- ordered CoPSe0.25S0.75 [R3, No. 146]: r²SCAN static dielectric constant 21
- CsKRbIrH6 [F-43m, No. 216]: GGA-PBEsol static dielectric constant 9